We ran r2SCAN+rVV10 on Cr₂Mo₂Te₅ in #2 (remark: the magnetic order is undecided) and found that its magnetic moment is 0.75 μ_B/atom.
When Cu₂PdGeO₅ in #10 is calculated with DFT-r2SCAN (remark: the magnetic order is undecided), the magnetic moment is 0.01 μ_B/atom.
When NbMoFeRu₃ZnSn in #129 is calculated with DFT-PBEsol (remark: the magnetic order is undecided), the magnetic moment is 0.00 μ_B/atom.
We ran r2SCAN+rVV10 on TiSn₂O₄ in #12 and found that its magnetic moment is 0.00 μ_B/atom.
We ran DFT-r2SCAN on BaMn₂SbP in #63 and found that its magnetic moment is 0.00 μ_B/atom.
When PmP₂O₆Br in #2 is calculated with r2SCAN+rVV10 (remark: 4f moments left out), the magnetic moment is 0.00 μ_B/atom.
When Na₇TaO₆ in #146 is calculated with DFT-r2SCAN, the magnetic moment is 0.00 μ_B/atom.
We ran r2SCAN+rVV10 on CuC in P6/mmm and found that its magnetic moment is 0.00 μ_B/atom.
We ran r2SCAN+rVV10 on CuHgPCl in #65 and found that its magnetic moment is 0.00 μ_B/atom.
We ran DFT-r2SCAN on Sr₄CuO₅ in #10 and found that its magnetic moment is 0.00 μ_B/atom.
When Sc4CoPd3Bi4 in P-43m is calculated with r2SCAN+rVV10 (remark: the magnetic order is undecided), the magnetic moment is 0.04 μ_B/atom.
When Ba₂Sr₂BiSbTe in #19 is calculated with optB86b-vdW, the magnetic moment is 0.00 μ_B/atom.